Simulation summary

Crystal & Theory & Remark & Result \\
\hline
crystalline NbOs deposited on HfO$_{2}$, with 7 interfacial O atoms per nm² & r2SCAN with HSE06 band edges & a learned potential made the glass; doubtful & Schottky barrier to the valence band 3.528 eV \\
Ti5Si3 on Si(111), with segregated La & r2SCAN meta-GGA & - & specific interfacial energy 0.82 J/m^2 \\